Simulation summary

W3ReS4Se4 in Pmm2, neutral Se on the W site (site 1 of 3), 24-atom cell, chemical potentials of the pure elements; PET-OMat-S (machine-learned potential) (remark: doubtful: it includes the strain energy of another functional's geometry); defect formation enthalpy ΔH<sub>f</sub>: 4.95 eV
La<sub>8</sub>Ir<sub>3</sub>Te<sub>4</sub>Se in #166, neutral iridium antisite on the tellurium site (IrTe) (site 2 of 2), relative to the pure elements, supercell of 32 atoms; PBEsol; defect formation enthalpy ΔH<sub>f</sub>: 3.56 eV
Ra<sub>2</sub>MgSb<sub>2</sub> in #72, neutral vacant magnesium site (VMg), relative to the pure elements, supercell of 30 atoms; HSE06 (remark: doubtful: it includes the strain energy of another functional's geometry); defect formation enthalpy ΔH<sub>f</sub>: 2.56 eV
Al<sub>2</sub>Ge<sub>2</sub>O<sub>7</sub> in #11, neutral vacant oxygen site (VO) (site 5 of 5), relative to the pure elements, supercell of 44 atoms; MACE-MPA-0 (machine-learned potential); defect formation enthalpy ΔH<sub>f</sub>: 3.77 eV
ScSb3Se3Te3 in Cm, neutral Se interstitial, 30-atom cell, from the pure elements; rVV10; defect formation enthalpy ΔH<sub>f</sub>: 1.42 eV
BaMg3Ga2 in P-1, neutral Mg vacancy (next to 3 Ga and 6 Mg), 36-atom cell, from the pure elements; PET-MAD-S 1.6 (machine-learned potential); defect formation enthalpy ΔH<sub>f</sub>: 1.13 eV
PtPdS<sub>4</sub> in #14, neutral vacant sulfur site (VS) (next to 2 Pd and 1 S), relative to the pure elements, supercell of 24 atoms; optB88-vdW (remark: doubtful: it includes the strain energy of another functional's geometry); defect formation enthalpy ΔH<sub>f</sub>: 2.02 eV
Ti<sub>4</sub>CuAl in #123, neutral vacant copper site (VCu), relative to the pure elements, supercell of 24 atoms; vdW-DF (remark: doubtful: it includes the strain energy of another functional's geometry); defect formation enthalpy ΔH<sub>f</sub>: 1.21 eV
KP<sub>2</sub>BiS<sub>6</sub> in #4, neutral vacant phosphorus site (VP) (site 2 of 2), relative to the pure elements, supercell of 40 atoms; PBEsol; defect formation enthalpy ΔH<sub>f</sub>: 2.18 eV
W<sub>4</sub>Mo<sub>3</sub> in #12, neutral vacant tungsten site (VW) (site 2 of 2), 28-atom simulation cell, Mo-rich chemical potentials; WC (remark: doubtful: it includes the strain energy of another functional's geometry); defect formation enthalpy ΔH<sub>f</sub>: 3.60 eV
RuRh<sub>3</sub>Co<sub>2</sub>Al<sub>6</sub> in #123, neutral vacant rhodium site (VRh) (next to 8 Al, 2 Co and 4 Rh), relative to the pure elements, supercell of 48 atoms; r2SCAN; defect formation enthalpy ΔH<sub>f</sub>: 2.60 eV
Mg<sub>6</sub>ZnGa in #12, neutral boron at an interstitial site (B<sub>i</sub>), relative to the pure elements, supercell of 32 atoms; PET-OMat-S (machine-learned potential); defect formation enthalpy ΔH<sub>f</sub>: 1.08 eV
CrMn<sub>2</sub>Ga in #225, neutral vacant manganese site (VMn), relative to the pure elements, supercell of 32 atoms; PBEsol (remark: doubtful); defect formation enthalpy ΔH<sub>f</sub>: 0.96 eV
In<sub>2</sub>GaAsSb<sub>2</sub> in #115, neutral gallium antisite on the indium site (GaIn) (site 1 of 2), relative to the pure elements, supercell of 24 atoms; r2SCAN+SOC (remark: doubtful: it includes the strain energy of another functional's geometry); defect formation enthalpy ΔH<sub>f</sub>: 0.07 eV
K2NbSnO6 in Fm-3m, neutral Nb vacancy, 40-atom cell, from the pure elements; PBEsol; defect formation enthalpy ΔH<sub>f</sub>: 19.26 eV
TaWS<sub>3</sub>Te in #1, neutral tungsten antisite on the sulfur site (WS) (site 5 of 6), relative to the pure elements, supercell of 24 atoms; r2SCAN+rVV10; defect formation enthalpy ΔH<sub>f</sub>: 4.52 eV
Ca<sub>2</sub>Rh<sub>3</sub>As in #166, neutral vacant calcium site (VCa), relative to the pure elements, supercell of 24 atoms; PBEsol; defect formation enthalpy ΔH<sub>f</sub>: 2.49 eV
Sr<sub>2</sub>Au<sub>4</sub>CuSi<sub>3</sub> in #115, neutral copper antisite on the gold site (CuAu) (site 1 of 3), relative to the pure elements, supercell of 30 atoms; r2SCAN; defect formation enthalpy ΔH<sub>f</sub>: 0.42 eV
CuGe in #194, neutral vacant germanium site (VGe), 32-atom simulation cell, Ge-rich chemical potentials; LDA (remark: doubtful: it includes the strain energy of another functional's geometry); defect formation enthalpy ΔH<sub>f</sub>: 1.45 eV
SrTa<sub>2</sub>O<sub>6</sub> in #123, neutral strontium interstitial (Sr<sub>i</sub>), relative to the pure elements, supercell of 36 atoms; MACE-MPA-0 (machine-learned potential); defect formation enthalpy ΔH<sub>f</sub>: -3.07 eV
CsCl-type LaIn in #221, neutral vacant lanthanum site (VLa), 32-atom simulation cell, In-rich chemical potentials; rev-vdW-DF2 (remark: doubtful: it includes the strain energy of another functional's geometry); defect formation enthalpy ΔH<sub>f</sub>: 1.02 eV
TiMo3Se2Te6 in P3m1, neutral Mo vacancy (site 3 of 3), 36-atom cell, from the pure elements; LDA (remark: doubtful: it includes the strain energy of another functional's geometry); defect formation enthalpy ΔH<sub>f</sub>: 3.38 eV
ordered Hg<sub>0.25</sub>Zn<sub>0.75</sub>Te in #25, neutral fluorine at an interstitial site (F<sub>i</sub>), relative to the pure elements, supercell of 32 atoms; SOGGA (remark: doubtful: it includes the strain energy of another functional's geometry); defect formation enthalpy ΔH<sub>f</sub>: -1.92 eV
TiNbZn<sub>4</sub> in #216, neutral vacant niobium site (VNb), relative to the pure elements, supercell of 24 atoms; PET-OMAD-S (machine-learned potential); defect formation enthalpy ΔH<sub>f</sub>: 1.92 eV
V2WMoTe8 in P3m1, neutral V vacancy (site 1 of 2), 48-atom cell, from the pure elements; rVV10 (remark: doubtful); defect formation enthalpy ΔH<sub>f</sub>: 1.97 eV
In<sub>4</sub>Ga<sub>4</sub>Se<sub>7</sub>Te in #1, neutral vacant gallium site (VGa) (site 2 of 4), relative to the pure elements, supercell of 32 atoms; MS-PBEl (remark: doubtful: it includes the strain energy of another functional's geometry); defect formation enthalpy ΔH<sub>f</sub>: 1.96 eV
Al<sub>2</sub>B<sub>2</sub>P<sub>3</sub>Sb in #160, neutral antimony antisite on the phosphorus site (SbP) (site 3 of 3), relative to the pure elements, supercell of 32 atoms; PBEsol+D3(BJ) (remark: doubtful: it includes the strain energy of another functional's geometry); defect formation enthalpy ΔH<sub>f</sub>: 0.24 eV
Tl<sub>2</sub>WCl<sub>4</sub>Br<sub>2</sub> in #12, neutral vacant bromine site (VBr), relative to the pure elements, supercell of 36 atoms; LDA (remark: doubtful: it includes the strain energy of another functional's geometry); defect formation enthalpy ΔH<sub>f</sub>: 3.38 eV
TaMo<sub>2</sub>CrN<sub>2</sub> in #99, neutral tantalum antisite on the chromium site (TaCr), relative to the pure elements, supercell of 24 atoms; PET-OMat-S (machine-learned potential); defect formation enthalpy ΔH<sub>f</sub>: -1.58 eV
ZrPt<sub>6</sub>Ag in #123, neutral vacant platinum site (VPt) (next to 4 Ag and 8 Pt), relative to the pure elements, supercell of 32 atoms; HSE06 (remark: doubtful: it includes the strain energy of another functional's geometry); defect formation enthalpy ΔH<sub>f</sub>: 1.59 eV
ZrTi3C2S2 in P3m1, neutral Ti vacancy (site 3 of 3), 32-atom cell, from the pure elements; rev-vdW-DF2 (remark: doubtful: it includes the strain energy of another functional's geometry); defect formation enthalpy ΔH<sub>f</sub>: 5.00 eV
MgB<sub>2</sub>C<sub>2</sub> in #58, neutral carbon interstitial (C<sub>i</sub>), relative to the pure elements, supercell of 60 atoms; rMS-RPBEl (remark: doubtful: it includes the strain energy of another functional's geometry); defect formation enthalpy ΔH<sub>f</sub>: 4.43 eV